Crystal, Case, Functional, Remark, Thermodynamic threshold energy at 0 K [eV]
the gas-phase dissociative ionization e⁻ + PhCF3 → C7H4F3 (SMILES FC(F)(F)c1[c]cccc1) + H⁺ + 2 e⁻, parent molecule: trifluoromethylbenzene, B2GP-PLYP-D3(BJ)//ωB97X-D3(BJ), this method's mean absolute error is over its lab check's limit, 18.42
the gas-phase ion-pair formation e⁻ + MgBr(OH) → MgBr⁺ + OH⁻ + e⁻, -, CCSD(T)//ωB97X-D3(BJ), not checked against measurements, 10.53
the gas-phase ion-pair formation e⁻ + Mo(O)MeCl → MoMeCl⁺ + O⁻ + e⁻, -, PBE0-D3(BJ)//ωB97X-D3(BJ), not checked against measurements, 13.08
gas-phase dissociative electron attachment e⁻ + iBu → CH3CH(CH)CH3 + H⁻, parent molecule: isobutyl radical, CCSD(T)//ωB97X-D3(BJ), not checked against measurements, 3.87